Relaxed structures from a DFT study of the etch step (*O)SiF3 + HF(g) + NH3(g) → *OH + NH3(g) + SiF4(g) (HF breaking the last Si-O back bond, with NH3 as the proton's relay; once the site has reacted with 2 HF) on α-quartz SiO2(10-10) with 7.6 vicinal silanols per nm²

They can include metastable forms, forms that only their symmetry keeps from distorting, and reference structures, such as a clean host or a free molecule. Many lattices were held, and may come from another functional. Learned potentials proposed many of the starting structures, and made any amorphous part.

A slab (4 F, 25 H, 1 N, 69 O and 30 Si atoms), relaxed in r2SCAN+rVV10 with the first 50 atoms held:
129
Lattice="11.1211 0 0 0.9374 11.7659 0 0 0 25" pbc="T T F"
O 2.27 1.44 6
O 9.13 3.794 6
O 4.869 6.147 6
O 11.729 8.5 6
O 7.468 10.853 6
H 9.507 0.821 6.15
H 1.326 1.627 6.058
H 5.245 3.174 6.15
H 8.186 3.98 6.058
H 0.985 5.527 6.15
H 3.925 6.333 6.058
H 7.845 7.88 6.15
H 10.785 8.686 6.058
H 3.584 10.234 6.15
H 6.524 11.04 6.058
O 10.154 1.363 6.607
O 5.893 3.716 6.607
O 1.633 6.069 6.607
O 8.493 8.422 6.607
O 4.232 10.776 6.607
Si 2.844 0.477 7.166
Si 9.704 2.83 7.166
Si 5.443 5.183 7.166
Si 1.182 7.536 7.166
Si 8.042 9.889 7.166
O 4.239 1.069 7.729
O 11.099 3.422 7.729
O 6.838 5.776 7.729
O 2.577 8.129 7.729
O 9.437 10.482 7.729
O 1.736 0.404 8.335
O 8.596 2.757 8.335
O 4.335 5.111 8.335
O 11.195 7.464 8.335
O 6.935 9.817 8.335
O 6.589 1.14 8.897
O 2.328 3.493 8.897
O 9.188 5.846 8.897
O 4.928 8.199 8.897
O 11.788 10.553 8.897
Si 5.005 1.33 9.123
Si 0.744 3.684 9.123
Si 7.604 6.037 9.123
Si 3.343 8.39 9.123
Si 10.203 10.743 9.123
Si 8.002 1.723 9.425
Si 3.741 4.076 9.425
Si 10.601 6.429 9.425
Si 6.34 8.782 9.425
Si 2.079 11.135 9.425
O 3.087 9.901 9.65
O 9.011 0.484 9.651
O 4.74 2.831 9.658
O 0.48 5.187 9.653
O 7.346 7.543 9.654
O 4.464 0.272 10.211
O 0.213 2.623 10.222
O 7.034 4.979 10.199
O 2.796 7.362 10.248
O 9.627 9.685 10.191
O 1.005 0.153 10.841
O 7.793 2.493 10.819
O 3.567 4.892 10.811
O 10.39 7.211 10.816
O 6.095 9.537 10.826
Si 0.672 1.649 11.422
Si 7.454 3.971 11.381
Si 3.197 6.343 11.445
Si 10.077 8.694 11.378
Si 5.738 11 11.401
H 3.661 11.442 11.904
O 2.052 2.166 12.088
O 8.781 4.536 12.101
O 11.402 9.28 12.077
O 4.489 6.957 12.22
O 7.038 11.473 12.219
O 4.385 10.942 12.317
O 6.207 3.843 12.39
O 1.942 6.164 12.439
O 8.839 8.595 12.41
O 10.581 1.552 12.473
H 3.216 9.672 12.996
O 9.542 11.651 13.041
O 11.13 4.562 13.291
O 6.892 7.016 13.25
Si 7.06 0.137 13.427
O 4.328 2.287 13.394
Si 2.727 2.509 13.538
Si 9.565 4.854 13.473
O 2.559 9.116 13.454
Si 1.011 9.55 13.502
Si 9.993 0.555 13.61
Si 5.795 2.901 13.644
Si 5.31 7.16 13.589
Si 8.342 7.63 13.601
Si 1.438 5.258 13.694
O 6.851 1.687 13.799
O 9.371 6.417 13.847
O 2.478 4.047 13.923
O 11.984 11.121 13.854
O 5.182 8.655 14.246
O 2.079 1.594 14.692
O 8.962 3.954 14.707
O 4.811 6.078 14.683
O 11.473 8.627 14.676
O 7.584 10.99 14.735
H 2.333 0.67 14.79
H 7.991 3.92 14.819
H 10.534 8.723 14.895
O 9.718 1.309 14.999
H 9.506 2.261 14.973
O 6.025 3.762 14.998
H 5.545 4.629 14.958
H 1.018 7.025 15.003
O 8.43 8.468 14.999
H 8.055 9.379 14.994
O 1.318 6.098 15.051
F 4.21 10.854 15.234
H 4.991 6.348 15.641
Si 4.684 9.384 15.575
H 7.437 11.456 15.564
F 3.507 8.668 16.309
H 8.38 7.182 16.531
F 5.876 9.6 16.582
H 8.297 5.536 16.652
F 5.587 6.768 16.934
H 6.708 6.56 17.013
N 7.975 6.409 17.065
H 8.314 6.45 18.02

A slab (4 F, 25 H, 1 N, 69 O and 30 Si atoms), relaxed in r2SCAN+rVV10 with the first 50 atoms held:
129
Lattice="11.1211 0 0 0.9374 11.7659 0 0 0 25" pbc="T T F"
O 2.27 1.44 6
O 9.13 3.794 6
O 4.869 6.147 6
O 11.729 8.5 6
O 7.468 10.853 6
H 9.507 0.821 6.15
H 1.326 1.627 6.058
H 5.245 3.174 6.15
H 8.186 3.98 6.058
H 0.985 5.527 6.15
H 3.925 6.333 6.058
H 7.845 7.88 6.15
H 10.785 8.686 6.058
H 3.584 10.234 6.15
H 6.524 11.04 6.058
O 10.154 1.363 6.607
O 5.893 3.716 6.607
O 1.633 6.069 6.607
O 8.493 8.422 6.607
O 4.232 10.776 6.607
Si 2.844 0.477 7.166
Si 9.704 2.83 7.166
Si 5.443 5.183 7.166
Si 1.182 7.536 7.166
Si 8.042 9.889 7.166
O 4.239 1.069 7.729
O 11.099 3.422 7.729
O 6.838 5.776 7.729
O 2.577 8.129 7.729
O 9.437 10.482 7.729
O 1.736 0.404 8.335
O 8.596 2.757 8.335
O 4.335 5.111 8.335
O 11.195 7.464 8.335
O 6.935 9.817 8.335
O 6.589 1.14 8.897
O 2.328 3.493 8.897
O 9.188 5.846 8.897
O 4.928 8.199 8.897
O 11.788 10.553 8.897
Si 5.005 1.33 9.123
Si 0.744 3.684 9.123
Si 7.604 6.037 9.123
Si 3.343 8.39 9.123
Si 10.203 10.743 9.123
Si 8.002 1.723 9.425
Si 3.741 4.076 9.425
Si 10.601 6.429 9.425
Si 6.34 8.782 9.425
Si 2.079 11.135 9.425
O 9.013 0.484 9.65
O 4.74 2.832 9.656
O 0.481 5.187 9.656
O 7.342 7.541 9.656
O 3.086 9.899 9.65
O 4.463 0.269 10.202
O 0.21 2.621 10.223
O 7.073 4.983 10.222
O 2.767 7.346 10.217
O 9.597 9.686 10.185
O 1.007 0.146 10.84
O 7.819 2.499 10.822
O 3.606 4.898 10.809
O 10.361 7.21 10.814
O 6.115 9.55 10.826
Si 0.677 1.642 11.418
Si 7.539 3.984 11.394
Si 3.201 6.35 11.415
Si 10.014 8.686 11.379
Si 5.755 11.015 11.404
H 3.659 11.411 11.867
O 2.062 2.178 12.055
O 8.897 4.534 12.087
O 11.317 9.282 12.091
O 4.467 7.029 12.174
O 7.047 11.526 12.214
O 4.395 10.957 12.309
O 1.958 6.092 12.408
O 8.766 8.558 12.409
O 10.612 1.527 12.493
O 6.334 3.9 12.454
H 3.264 9.675 12.971
O 9.567 11.643 13.082
O 2.556 9.054 13.221
O 4.402 2.308 13.252
O 6.807 6.984 13.342
Si 7.082 0.134 13.446
Si 2.804 2.437 13.484
O 11.158 4.656 13.478
Si 9.572 4.869 13.518
Si 1.04 9.513 13.455
Si 10.035 0.521 13.637
Si 5.844 2.906 13.635
Si 5.22 7.234 13.583
Si 8.266 7.627 13.624
Si 1.538 5.224 13.713
O 6.889 1.695 13.817
O 2.504 3.956 13.94
O 9.288 6.415 13.899
O 0.883 11.065 13.866
O 5.073 8.688 14.266
O 2.281 1.416 14.607
O 4.719 6.067 14.631
O 11.599 8.516 14.629
O 8.968 3.914 14.701
O 7.651 10.977 14.743
H 2.753 0.585 14.764
H 8.006 3.895 14.847
H 5.429 4.602 14.948
O 9.819 1.29 15.026
H 9.546 2.224 14.991
O 5.939 3.758 15.021
O 1.757 6.132 15.038
H 3.83 6.192 15.018
H 1.347 7.022 15.024
O 8.288 8.464 15.029
H 10.705 8.642 14.968
H 8.043 9.434 14.978
H 6.716 11.052 15.032
F 5.017 10.973 15.078
Si 4.667 9.428 15.689
F 3.176 9.905 16.003
H 7.372 7.546 16.211
H 6.85 5.95 16.475
F 4.346 7.952 16.494
H 5.784 7.238 16.747
F 5.935 9.605 16.698
N 6.782 6.912 16.807
H 7.102 6.967 17.771

A slab (4 F, 25 H, 1 N, 69 O and 30 Si atoms), relaxed in r2SCAN+rVV10 with the first 50 atoms held:
129
Lattice="11.1211 0 0 0.9374 11.7659 0 0 0 25" pbc="T T F"
O 2.27 1.44 6
O 9.13 3.794 6
O 4.869 6.147 6
O 11.729 8.5 6
O 7.468 10.853 6
H 9.507 0.821 6.15
H 1.326 1.627 6.058
H 5.245 3.174 6.15
H 8.186 3.98 6.058
H 0.985 5.527 6.15
H 3.925 6.333 6.058
H 7.845 7.88 6.15
H 10.785 8.686 6.058
H 3.584 10.234 6.15
H 6.524 11.04 6.058
O 10.154 1.363 6.607
O 5.893 3.716 6.607
O 1.633 6.069 6.607
O 8.493 8.422 6.607
O 4.232 10.776 6.607
Si 2.844 0.477 7.166
Si 9.704 2.83 7.166
Si 5.443 5.183 7.166
Si 1.182 7.536 7.166
Si 8.042 9.889 7.166
O 4.239 1.069 7.729
O 11.099 3.422 7.729
O 6.838 5.776 7.729
O 2.577 8.129 7.729
O 9.437 10.482 7.729
O 1.736 0.404 8.335
O 8.596 2.757 8.335
O 4.335 5.111 8.335
O 11.195 7.464 8.335
O 6.935 9.817 8.335
O 6.589 1.14 8.897
O 2.328 3.493 8.897
O 9.188 5.846 8.897
O 4.928 8.199 8.897
O 11.788 10.553 8.897
Si 5.005 1.33 9.123
Si 0.744 3.684 9.123
Si 7.604 6.037 9.123
Si 3.343 8.39 9.123
Si 10.203 10.743 9.123
Si 8.002 1.723 9.425
Si 3.741 4.076 9.425
Si 10.601 6.429 9.425
Si 6.34 8.782 9.425
Si 2.079 11.135 9.425
O 9.013 0.484 9.65
O 4.74 2.832 9.656
O 0.48 5.186 9.657
O 7.342 7.541 9.656
O 3.086 9.9 9.65
O 4.464 0.268 10.201
O 0.21 2.621 10.223
O 7.073 4.983 10.221
O 2.766 7.346 10.217
O 9.598 9.687 10.187
O 1.008 0.145 10.841
O 7.82 2.499 10.822
O 3.606 4.899 10.808
O 10.361 7.21 10.814
O 6.116 9.549 10.826
Si 0.677 1.641 11.418
Si 7.538 3.984 11.394
Si 3.2 6.35 11.415
Si 10.012 8.685 11.381
Si 5.754 11.015 11.404
H 3.657 11.412 11.86
O 2.062 2.178 12.055
O 8.895 4.537 12.088
O 11.314 9.28 12.096
O 4.464 7.028 12.177
O 7.045 11.526 12.215
O 4.391 10.956 12.304
O 1.955 6.093 12.406
O 8.764 8.555 12.411
O 10.612 1.527 12.494
O 6.332 3.9 12.452
H 3.261 9.675 12.964
O 9.567 11.644 13.083
O 2.555 9.053 13.22
O 4.4 2.308 13.253
O 6.803 6.985 13.347
Si 7.081 0.135 13.445
Si 2.803 2.439 13.484
O 11.156 4.659 13.479
Si 9.569 4.87 13.52
Si 1.04 9.513 13.457
Si 10.036 0.522 13.638
Si 5.843 2.907 13.634
Si 5.216 7.237 13.586
Si 8.263 7.627 13.628
Si 1.537 5.226 13.712
O 6.888 1.697 13.816
O 2.504 3.959 13.938
O 9.282 6.413 13.908
O 0.883 11.065 13.867
O 5.07 8.694 14.265
O 2.277 1.421 14.608
O 4.716 6.074 14.638
O 11.602 8.517 14.635
O 8.968 3.908 14.698
O 7.649 10.98 14.744
H 2.747 0.588 14.764
H 8.008 3.894 14.852
O 9.821 1.287 15.029
H 9.547 2.221 14.997
O 5.939 3.76 15.02
H 5.43 4.604 14.951
O 1.76 6.134 15.036
H 3.824 6.196 15.02
H 1.348 7.024 15.025
O 8.282 8.469 15.03
H 10.711 8.647 14.981
H 8.039 9.44 14.975
H 6.713 11.055 15.029
F 5.014 10.983 15.063
Si 4.651 9.443 15.679
F 3.162 9.934 15.983
H 7.35 7.573 16.211
H 6.84 5.979 16.507
F 4.315 7.973 16.486
H 5.758 7.262 16.74
F 5.911 9.621 16.699
N 6.758 6.947 16.816
H 7.066 7.029 17.781

A slab (4 F, 25 H, 1 N, 69 O and 30 Si atoms), relaxed in r2SCAN+rVV10 with the first 50 atoms held:
129
Lattice="11.1211 0 0 0.9374 11.7659 0 0 0 25" pbc="T T F"
O 2.27 1.44 6
O 9.13 3.794 6
O 4.869 6.147 6
O 11.729 8.5 6
O 7.468 10.853 6
H 9.507 0.821 6.15
H 1.326 1.627 6.058
H 5.245 3.174 6.15
H 8.186 3.98 6.058
H 0.985 5.527 6.15
H 3.925 6.333 6.058
H 7.845 7.88 6.15
H 10.785 8.686 6.058
H 3.584 10.234 6.15
H 6.524 11.04 6.058
O 10.154 1.363 6.607
O 5.893 3.716 6.607
O 1.633 6.069 6.607
O 8.493 8.422 6.607
O 4.232 10.776 6.607
Si 2.844 0.477 7.166
Si 9.704 2.83 7.166
Si 5.443 5.183 7.166
Si 1.182 7.536 7.166
Si 8.042 9.889 7.166
O 4.239 1.069 7.729
O 11.099 3.422 7.729
O 6.838 5.776 7.729
O 2.577 8.129 7.729
O 9.437 10.482 7.729
O 1.736 0.404 8.335
O 8.596 2.757 8.335
O 4.335 5.111 8.335
O 11.195 7.464 8.335
O 6.935 9.817 8.335
O 6.589 1.14 8.897
O 2.328 3.493 8.897
O 9.188 5.846 8.897
O 4.928 8.199 8.897
O 11.788 10.553 8.897
Si 5.005 1.33 9.123
Si 0.744 3.684 9.123
Si 7.604 6.037 9.123
Si 3.343 8.39 9.123
Si 10.203 10.743 9.123
Si 8.002 1.723 9.425
Si 3.741 4.076 9.425
Si 10.601 6.429 9.425
Si 6.34 8.782 9.425
Si 2.079 11.135 9.425
O 9.008 0.483 9.651
O 4.745 2.834 9.655
O 0.484 5.19 9.65
O 7.345 7.543 9.653
O 3.083 9.896 9.654
O 4.415 0.261 10.178
O 11.327 2.635 10.229
O 7.066 4.99 10.222
O 2.806 7.346 10.238
O 9.632 9.693 10.213
O 0.927 0.139 10.825
O 7.832 2.517 10.818
O 3.581 4.875 10.816
O 10.4 7.217 10.817
O 6.105 9.56 10.818
Si 0.659 1.628 11.407
Si 7.535 3.996 11.399
Si 3.205 6.327 11.424
Si 10.021 8.676 11.399
Si 5.892 11.069 11.357
O 7.317 11.667 11.848
O 2.05 2.144 12.053
O 8.879 4.572 12.101
O 4.482 6.909 12.241
O 11.304 9.259 12.184
O 1.934 6.129 12.401
O 8.742 8.515 12.376
O 10.577 1.557 12.484
O 6.319 3.915 12.451
H 4.08 10.534 12.588
O 4.892 11.073 12.632
O 2.666 9.348 13.015
O 9.596 11.598 13.215
Si 7.085 0.158 13.276
O 4.404 2.313 13.281
Si 1.135 9.61 13.429
Si 2.8 2.448 13.46
O 11.155 4.643 13.468
Si 9.568 4.886 13.534
O 6.822 7.035 13.473
Si 5.86 2.906 13.634
Si 10.044 0.579 13.666
O 6.916 1.689 13.734
Si 1.529 5.223 13.687
Si 5.221 7.136 13.656
Si 8.306 7.656 13.678
H 3.364 9.054 13.657
O 2.539 3.987 13.883
O 9.335 6.441 13.923
O 0.949 11.158 13.867
H 6.358 10.774 14.17
O 4.793 8.59 14.251
O 7.3 10.924 14.371
H 1.952 0.609 14.469
O 2.245 1.508 14.649
O 8.97 3.916 14.699
O 0.763 8.666 14.735
O 4.779 6.006 14.763
H 8.094 9.516 14.836
H 8.023 3.951 14.93
H 9.576 2.281 15.029
O 6.025 3.68 15.049
H 3.844 6.027 15.042
O 1.762 6.114 15.025
H 1.406 7.024 15.009
O 8.436 8.603 14.994
O 9.88 1.352 15.057
H 5.56 4.546 15.086
H 10.969 8.712 15.052
H 5.124 8.787 15.201
F 3.011 10.463 15.798
H 6.823 8.731 16.457
N 5.864 9.022 16.649
F 2.757 8.187 16.944
H 5.91 9.976 16.995
Si 2.538 9.727 17.095
H 5.521 8.443 17.409
F 1.048 10.047 17.412
F 3.436 10.221 18.279

A slab (4 F, 25 H, 1 N, 69 O and 30 Si atoms), relaxed in r2SCAN+rVV10 with the first 50 atoms held:
129
Lattice="11.1211 0 0 0.9374 11.7659 0 0 0 25" pbc="T T F"
O 2.27 1.44 6
O 9.13 3.794 6
O 4.869 6.147 6
O 11.729 8.5 6
O 7.468 10.853 6
H 9.507 0.821 6.15
H 1.326 1.627 6.058
H 5.245 3.174 6.15
H 8.186 3.98 6.058
H 0.985 5.527 6.15
H 3.925 6.333 6.058
H 7.845 7.88 6.15
H 10.785 8.686 6.058
H 3.584 10.234 6.15
H 6.524 11.04 6.058
O 10.154 1.363 6.607
O 5.893 3.716 6.607
O 1.633 6.069 6.607
O 8.493 8.422 6.607
O 4.232 10.776 6.607
Si 2.844 0.477 7.166
Si 9.704 2.83 7.166
Si 5.443 5.183 7.166
Si 1.182 7.536 7.166
Si 8.042 9.889 7.166
O 4.239 1.069 7.729
O 11.099 3.422 7.729
O 6.838 5.776 7.729
O 2.577 8.129 7.729
O 9.437 10.482 7.729
O 1.736 0.404 8.335
O 8.596 2.757 8.335
O 4.335 5.111 8.335
O 11.195 7.464 8.335
O 6.935 9.817 8.335
O 6.589 1.14 8.897
O 2.328 3.493 8.897
O 9.188 5.846 8.897
O 4.928 8.199 8.897
O 11.788 10.553 8.897
Si 5.005 1.33 9.123
Si 0.744 3.684 9.123
Si 7.604 6.037 9.123
Si 3.343 8.39 9.123
Si 10.203 10.743 9.123
Si 8.002 1.723 9.425
Si 3.741 4.076 9.425
Si 10.601 6.429 9.425
Si 6.34 8.782 9.425
Si 2.079 11.135 9.425
O 9.013 0.486 9.649
O 4.74 2.832 9.655
O 0.481 5.186 9.656
O 7.344 7.542 9.651
O 3.089 9.901 9.651
O 4.483 0.279 10.226
O 0.21 2.624 10.223
O 7.065 4.983 10.215
O 2.772 7.353 10.226
O 9.62 9.683 10.187
O 1.008 0.152 10.839
O 7.806 2.5 10.819
O 3.562 4.885 10.81
O 10.375 7.21 10.816
O 6.093 9.54 10.825
Si 0.678 1.648 11.417
Si 7.479 3.975 11.397
Si 3.181 6.34 11.419
Si 10.085 8.702 11.383
Si 5.737 10.997 11.415
H 3.644 11.426 11.88
O 11.437 9.289 12.024
O 2.068 2.174 12.058
O 8.804 4.511 12.157
O 4.46 6.963 12.187
O 4.372 10.95 12.313
O 7.019 11.438 12.276
O 6.214 3.866 12.385
O 1.918 6.14 12.407
O 8.869 8.618 12.442
O 10.613 1.558 12.495
H 3.216 9.649 12.936
O 9.555 11.664 12.998
O 6.884 7.001 13.128
Si 7.084 0.149 13.428
O 4.351 2.269 13.354
O 2.571 9.09 13.405
Si 2.754 2.488 13.504
O 11.112 4.636 13.454
Si 5.321 7.162 13.531
Si 1.012 9.515 13.482
Si 10.008 0.53 13.6
Si 5.807 2.904 13.622
Si 9.525 4.884 13.551
Si 8.292 7.662 13.602
Si 1.472 5.247 13.681
O 6.891 1.715 13.752
O 11.993 11.094 13.835
O 2.507 4.034 13.889
O 9.302 6.439 13.916
O 5.194 8.674 14.163
O 11.378 8.662 14.62
O 2.102 1.587 14.663
O 4.808 6.118 14.656
H 2.315 0.652 14.754
O 8.935 3.979 14.788
H 11.716 7.77 14.825
O 7.627 11.067 14.784
H 7.963 3.912 14.881
O 9.71 1.273 14.996
H 9.508 2.225 14.982
O 5.998 3.75 14.992
H 5.522 4.616 14.956
O 1.434 6.184 15.018
O 8.131 8.447 15.003
H 7.927 9.407 14.983
F 4.052 10.758 15.261
H 2.3 6.457 15.354
Si 4.613 9.304 15.509
H 5.144 6.328 15.629
H 7.825 11.51 15.616
F 3.465 8.445 16.154
H 8.419 7.291 16.431
H 8.545 5.634 16.509
F 5.741 9.502 16.586
F 5.708 6.552 16.845
H 6.978 6.447 16.931
N 8.141 6.453 16.962
H 8.485 6.509 17.914

A slab (4 F, 25 H, 1 N, 69 O and 30 Si atoms), relaxed in r2SCAN+rVV10 with the first 50 atoms held:
129
Lattice="11.1211 0 0 0.9374 11.7659 0 0 0 25" pbc="T T F"
O 2.27 1.44 6
O 9.13 3.794 6
O 4.869 6.147 6
O 11.729 8.5 6
O 7.468 10.853 6
H 9.507 0.821 6.15
H 1.326 1.627 6.058
H 5.245 3.174 6.15
H 8.186 3.98 6.058
H 0.985 5.527 6.15
H 3.925 6.333 6.058
H 7.845 7.88 6.15
H 10.785 8.686 6.058
H 3.584 10.234 6.15
H 6.524 11.04 6.058
O 10.154 1.363 6.607
O 5.893 3.716 6.607
O 1.633 6.069 6.607
O 8.493 8.422 6.607
O 4.232 10.776 6.607
Si 2.844 0.477 7.166
Si 9.704 2.83 7.166
Si 5.443 5.183 7.166
Si 1.182 7.536 7.166
Si 8.042 9.889 7.166
O 4.239 1.069 7.729
O 11.099 3.422 7.729
O 6.838 5.776 7.729
O 2.577 8.129 7.729
O 9.437 10.482 7.729
O 1.736 0.404 8.335
O 8.596 2.757 8.335
O 4.335 5.111 8.335
O 11.195 7.464 8.335
O 6.935 9.817 8.335
O 6.589 1.14 8.897
O 2.328 3.493 8.897
O 9.188 5.846 8.897
O 4.928 8.199 8.897
O 11.788 10.553 8.897
Si 5.005 1.33 9.123
Si 0.744 3.684 9.123
Si 7.604 6.037 9.123
Si 3.343 8.39 9.123
Si 10.203 10.743 9.123
Si 8.002 1.723 9.425
Si 3.741 4.076 9.425
Si 10.601 6.429 9.425
Si 6.34 8.782 9.425
Si 2.079 11.135 9.425
O 9.012 0.485 9.65
O 0.484 5.188 9.648
O 4.738 2.831 9.656
O 7.348 7.544 9.653
O 3.086 9.9 9.651
O 4.485 0.275 10.221
O 11.328 2.615 10.209
O 7.017 4.976 10.197
O 2.805 7.355 10.242
O 9.631 9.687 10.197
O 1.01 0.154 10.84
O 7.764 2.484 10.82
O 3.57 4.884 10.816
O 10.406 7.213 10.815
O 6.107 9.548 10.825
Si 0.68 1.656 11.414
Si 7.524 3.987 11.369
Si 3.31 6.368 11.423
Si 10.112 8.699 11.374
Si 5.763 11.009 11.415
O 8.938 4.563 11.888
H 3.684 11.48 11.881
O 11.465 9.276 12.029
O 2.069 2.181 12.051
O 4.681 6.969 12.051
O 4.395 10.98 12.318
O 7.047 11.466 12.264
O 8.91 8.593 12.447
O 10.607 1.56 12.481
O 6.427 3.914 12.545
O 2.167 6.267 12.552
O 11.31 4.59 12.95
H 3.301 9.738 12.931
O 9.559 11.672 13.031
O 4.405 2.341 13.191
O 7.007 6.937 13.242
Si 9.746 4.803 13.261
O 2.649 9.163 13.379
Si 1.095 9.554 13.441
Si 7.083 0.127 13.467
Si 2.817 2.5 13.466
Si 5.416 7.14 13.483
Si 10.019 0.547 13.608
Si 1.525 5.234 13.619
Si 8.453 7.546 13.588
Si 5.833 2.915 13.679
O 9.508 6.34 13.751
O 0.892 11.108 13.82
O 6.836 1.661 13.893
O 2.532 4.018 13.93
O 5.273 8.675 14.053
O 9.27 3.818 14.447
O 2.274 1.533 14.633
O 4.774 6.228 14.629
O 11.585 8.602 14.619
H 2.57 0.619 14.688
H 5.005 5.286 14.789
H 10.641 8.711 14.811
O 7.681 10.925 14.764
H 9.606 2.246 14.921
H 1.049 6.973 14.91
O 9.772 1.28 15.01
O 1.134 5.999 14.999
O 8.58 8.338 15.021
H 8.195 9.243 15.043
O 5.649 3.733 15.061
H 8.597 4.161 15.133
F 4.483 10.812 15.292
Si 4.794 9.271 15.451
H 6.454 4.061 15.551
H 7.519 11.393 15.589
H 10.547 5.953 16.134
F 3.546 8.599 16.11
F 7.762 4.708 16.151
H 9.393 7.145 16.328
H 8.887 5.542 16.521
F 5.964 9.19 16.508
N 9.715 6.233 16.677
H 9.955 6.295 17.661

A slab (4 F, 25 H, 1 N, 69 O and 30 Si atoms), relaxed in r2SCAN+rVV10 with the first 50 atoms held:
129
Lattice="11.1211 0 0 0.9374 11.7659 0 0 0 25" pbc="T T F"
O 2.27 1.44 6
O 9.13 3.794 6
O 4.869 6.147 6
O 11.729 8.5 6
O 7.468 10.853 6
H 9.507 0.821 6.15
H 1.326 1.627 6.058
H 5.245 3.174 6.15
H 8.186 3.98 6.058
H 0.985 5.527 6.15
H 3.925 6.333 6.058
H 7.845 7.88 6.15
H 10.785 8.686 6.058
H 3.584 10.234 6.15
H 6.524 11.04 6.058
O 10.154 1.363 6.607
O 5.893 3.716 6.607
O 1.633 6.069 6.607
O 8.493 8.422 6.607
O 4.232 10.776 6.607
Si 2.844 0.477 7.166
Si 9.704 2.83 7.166
Si 5.443 5.183 7.166
Si 1.182 7.536 7.166
Si 8.042 9.889 7.166
O 4.239 1.069 7.729
O 11.099 3.422 7.729
O 6.838 5.776 7.729
O 2.577 8.129 7.729
O 9.437 10.482 7.729
O 1.736 0.404 8.335
O 8.596 2.757 8.335
O 4.335 5.111 8.335
O 11.195 7.464 8.335
O 6.935 9.817 8.335
O 6.589 1.14 8.897
O 2.328 3.493 8.897
O 9.188 5.846 8.897
O 4.928 8.199 8.897
O 11.788 10.553 8.897
Si 5.005 1.33 9.123
Si 0.744 3.684 9.123
Si 7.604 6.037 9.123
Si 3.343 8.39 9.123
Si 10.203 10.743 9.123
Si 8.002 1.723 9.425
Si 3.741 4.076 9.425
Si 10.601 6.429 9.425
Si 6.34 8.782 9.425
Si 2.079 11.135 9.425
O 3.087 9.902 9.648
O 9.011 0.484 9.651
O 4.74 2.832 9.657
O 0.48 5.187 9.652
O 7.347 7.543 9.653
O 4.467 0.274 10.214
O 0.213 2.623 10.221
O 7.035 4.98 10.2
O 9.628 9.684 10.189
O 2.8 7.364 10.252
O 1.003 0.153 10.84
O 7.792 2.493 10.818
O 3.564 4.891 10.811
O 10.391 7.211 10.816
O 6.092 9.537 10.826
Si 0.673 1.65 11.42
Si 7.447 3.969 11.382
Si 3.196 6.341 11.448
Si 10.081 8.696 11.377
Si 5.741 11 11.403
H 3.669 11.456 11.918
O 2.055 2.163 12.084
O 8.77 4.531 12.113
O 11.408 9.281 12.072
O 4.488 6.944 12.23
O 7.044 11.466 12.219
O 4.39 10.945 12.322
O 6.194 3.842 12.382
O 1.937 6.165 12.439
O 8.844 8.601 12.407
O 10.584 1.556 12.473
H 3.222 9.673 12.996
O 9.548 11.652 13.038
O 6.902 7.017 13.238
O 11.126 4.555 13.288
Si 7.065 0.139 13.424
O 4.327 2.277 13.397
O 2.563 9.114 13.448
Si 2.726 2.506 13.536
Si 9.564 4.857 13.476
Si 1.017 9.552 13.497
Si 9.997 0.557 13.608
Si 5.792 2.899 13.639
Si 5.322 7.163 13.589
Si 8.348 7.635 13.598
Si 1.434 5.254 13.692
O 6.857 1.692 13.785
O 9.381 6.423 13.843
O 11.99 11.124 13.849
O 2.479 4.046 13.915
O 5.197 8.669 14.223
O 2.07 1.594 14.687
O 8.961 3.974 14.727
O 4.838 6.096 14.704
O 11.48 8.632 14.674
O 7.587 11.001 14.737
H 2.314 0.668 14.789
H 7.988 3.918 14.822
H 10.541 8.731 14.893
O 9.719 1.308 14.998
H 9.519 2.262 14.981
O 6.025 3.757 14.994
H 5.548 4.625 14.964
H 1.022 7.022 15.002
O 8.437 8.472 14.994
H 8.055 9.38 14.993
O 1.303 6.089 15.051
F 4.153 10.821 15.258
H 5.109 6.344 15.648
Si 4.691 9.367 15.567
H 7.476 11.468 15.571
F 3.562 8.582 16.306
H 8.532 5.486 16.455
H 8.597 7.13 16.529
F 5.885 9.607 16.565
H 6.94 6.465 16.943
F 5.818 6.707 16.898
N 8.202 6.299 16.972
H 8.549 6.232 17.923
